Compound & Symmetry & Case & Functional & Remark & Result & experimental value \\
\hline
La$_3$In & P6$_3$/mmc & - & vdW-DF & - & N(E) within ~0.2 eV of E$_F$ 1.586 states/eV per atom & - \\
Ni$_2$TlF$_6$ & P4$_2$/mnm & - & PBE+U & - & lattice constant a 5.017 Å; cell parameter along the c axis 9.896 Å & - \\
HfTa$_2$C$_3$ & Immm & under biaxial strain of -1.5% in the (001) plane & DFT (r2SCAN) & - & calculated E$_{gap}$ 0.00 eV & - \\
ScSn2VO6 & P4/mmm & - & DFT-PBE & - & D$_{calc}$ 5.649 g/cm^3; average nearest-neighbour interatomic distance 2.088 Å; lattice constant a 4.006 Å; cell parameter along the c axis 7.863 Å; average Sn-site bond length (12 nearest neighbors) 2.820 Å & - \\
Li$_2$TaNbO$_6$ & R$\bar{3}$ & +1.6% uniaxial strain parallel to [1$\bar{1}$00] & DFT-PBE & - & average transverse strain -0.341 % & - \\
3C-GeC & - & under biaxial strain of -2.25% in the (110) plane & GFN1-xTB (tight binding) & - & calculated E$_{gap}$ 3.01 eV & - \\
Ga$_2$Al$_2$N$_3$P & Cm & - & revPBE & doubtful: it includes the strain energy of another functional's geometry & ΔE$_f$ -0.59 eV per atom & - \\
RuCoNi$_2$Al$_5$ & Pmm2 & under an applied pressure of 4 GPa & DFT-PBE & doubtful & magnetization M 0.22 μB per atom & - \\
S & P3121 & - & PBE+D3(BJ) & - & K$_0$ 16 GPa & S (orthorhombic, Fddd): bulk modulus = 7.7 GPa \\
Zr$_4$WSi$_5$ & R$\bar{3}$m & under an applied pressure of 4 GPa & DFT (r2SCAN) & - & calculated E$_{gap}$ 0.00 eV & - \\
In$_2$ZnSnO$_4$ & P$\bar{3}$m1 & - & MACE-MPA-0 (machine-learned potential) & doubtful: it relaxed to a cell whose proportions differ from the given one's by over 8% & V/N 18.3 A^3/atom & - \\
chalcopyrite NaPN$_2$ & I$\bar{4}$2d & (001) biaxial strain, ε$_∥$ = -2.4%, ε$_⊥$ = 0 & DFT-PBEsol & - & calculated E$_{gap}$ 4.67 eV & - \\
SrFeO$_2$ & P4/mmm & ↑↓↑↓ spin stacking of (110) planes & DFT (LDA) & - & D$_{calc}$ 5.947 g/cm^3; average nearest-neighbour interatomic distance 2.035 Å & - \\
SiPCl & P1 & - & PBEsol+D3(BJ) & doubtful & electron effective mass 0.94 m_e & - \\
SnPtSe$_4$ & C2/m & - & PBE+D3(BJ) & - & lattice constant a 12.73 Å; unit-cell parameter b 3.812 Å; cell parameter along the c axis 6.581 Å; D$_{calc}$ 7.612 g/cm^3; average nearest-neighbour interatomic distance 2.564 Å; conventional unit-cell parameter β 120.6 ° & - \\
Co$_3$Pt$_2$Cu$_3$ & P4mm & [001], [110] shear strain component = +5.4% & AM05 & - & N(E) within ~0.2 eV of E$_F$ 0.853 states/eV per atom; spin polarization near E$_F$ -58.70 %; maximum local spin moment 1.831 Bohr magnetons & - \\